Simulation summary

[DFT-PBEsol] Si(100)-(2×1)-H phase with all dimers doubly occupied as H–Si–Si–H, band of the umbrella of CH3 bonded to C (mixed with the wag of CH2 bonded to C and N; one mode per cell) at the reacting site after the step Si-H* + Hf(NEtMe)4 → Si-NEtMe* + HfH(NEtMe)3, supercell cross-section 1.2 nm² (remark: not checked against measurements; the product may have lower forms): absolute IR intensity A per cell (E-field perpendicular to the surface) = 16 km/mol
[r²SCAN+rVV10] hydroxylated α-Al2O3(0001), with 15.3 bridging OH per nm², band of the O-H stretch of hydrogen-bonded OH bonded to two Al (one mode per cell) at the reacting site before the step Ru(chd)(CO)3 → Ru(chd)(CO)2* + CO (chd = 1,3-cyclohexadiene), 1.4 nm² cell (remark: not checked against measurements): absolute IR intensity A per cell (E-field perpendicular to the surface) = 0.3 km/mol
[rev-vdW-DF2] α-cristobalite SiO2(101) surface with 4.9 single silanol groups per nm², band of the torsion of OH bonded to Si (2 modes per cell) at the reacting site after the step O-H* + Hf(OMe)4 → O-Hf(OMe)3* + MeOH, supercell cross-section 1.6 nm² (remark: not checked against measurements; the product may have lower forms): absolute IR intensity A per cell (E-field perpendicular to the surface) = 11 km/mol
[DFT-PBEsol] clean Ir(111) surface, band of the wag of NH2 bonded to two Ir (the higher in wavenumber of 2 such; one mode per cell) at the reacting site after the step N2H4 → NH2* + NH2* (N2H4 dissociates at its N-N bond), supercell cross-section 1.0 nm² (remark: not checked against measurements; the product may have lower forms): absolute IR intensity A per cell (E-field perpendicular to the surface) = 0.0 km/mol
[rev-vdW-DF2] hydroxylated m-HfO2(-111) with 2.3 terminal and 2.3 bridging OH groups per nm², band of the antisymmetric Hf-O stretch of O bonded to two Hf (mixed with the antisymmetric Hf-O stretch of O bonded to three Hf; one mode per cell) at the reacting site after the step O-H* + O-Hf(OH)3* → (O)2Hf(OH)2* + H2O (earlier: HfCl4 binds at O-H and loses Cl as HCl, then H2O replaces the grafted group's Cl with OH, releasing HCl (three times)), supercell cross-section 1.3 nm² (remark: not checked against measurements; the product may have lower forms; less sure, as it couples to atoms that were held): absolute IR intensity A per cell (E-field perpendicular to the surface) = 0.0 km/mol
[r²SCAN+rVV10] amorphous InGaZnO4 with a surface OH density of 6.9 nm⁻², band of the O-H stretch of OH bonded to Ga (one mode per cell) at the reacting site after the step O-AlCl2* + H2O → O-AlCl(OH)* + HCl (earlier: AlCl3 monomer binds at O-H and loses Cl as HCl), supercell cross-section 1.2 nm² (remark: not checked against measurements; one small patch, and a learned potential made the glass; noisy force constants; the product may have lower forms): absolute IR intensity A per cell (E-field perpendicular to the surface) = 9.4 km/mol
[r²SCAN+rVV10] Ge(100)-p(2×2) (clean, buckled dimers), band of the C-H stretch of CH3 bonded to N (the higher in wavenumber of 2 such; one mode per cell) at the reacting site after the step Hf(NEtMe)4 → Hf(NEtMe)3* + NEtMe*, supercell cross-section 1.3 nm² (remark: not checked against measurements; the product may have lower forms): absolute IR intensity A per cell (E-field perpendicular to the surface) = 2.2 km/mol
[DFT-PBEsol] clean Cu(111) surface, band of the C-H stretch of CH bonded to two C and Cu (4 modes per cell) at the reacting site after the step RuCp2 → Ru(C5H5)* + C5H5*, supercell cross-section 0.9 nm² (remark: not checked against measurements; the product may have lower forms): absolute IR intensity A per cell (E-field perpendicular to the surface) = 0.2 km/mol